DFT results

Q: What does LDA give for Cd6Au (R-3)?
A: The N(E) within ~0.2 eV of EF is 0.299 states/eV per atom.

Q: What does AM05 give for Rh4Cu2In2BC (I4/mmm)?
A: The N(E) within ~0.2 eV of EF is 0.333 states/eV per atom.

Q: What does PBEsol give for tetragonal Sc2OsAu (P4/mmm)?
A: The volume per atom is 17.5 Å^3/atom.

Q: What does LDA give for monoclinic HfZrSTeSe2 (Pm)?
A: The N(E) within ~0.2 eV of EF is 0.107 states/eV per atom.

Task: estimate the PBEsol result for rhombohedral NaRhSe2 (R-3m).
Answer: E_form -0.69 eV/atom

Q: What does r2SCAN give for NbMoB2 (Amm2) (on the lattice of CrMoB2)?
A: The nearest-neighbor distance averaged over all atoms is 2.021 Å and the mean Nb-site bond distance (CN = 6) is 2.269 Å.

Task: estimate the PBEsol result for alpha-TeO2 (P4_12_12).
Answer: photon energy at which the absorption coefficient reaches 10 μm⁻¹ 3.052 eV, optical reflectivity at a wavelength of 589 nm 22.34 %, refractive index at a wavelength of 589 nm 2.793, k (589 nm) 0.000, refractive index at a wavelength of 193 nm 2.042 and k (193 nm) 1.532
When TeO2 (P41212) is measured, the refractive index is 2.26 (at 633 nm).

Task: estimate the B1WC result for rhombohedral SrFeBi2O6 (R3) (+2% uniaxial deformation along [0001]).
Answer: largest single-site spin moment (m_max) 4.082 Bohr magnetons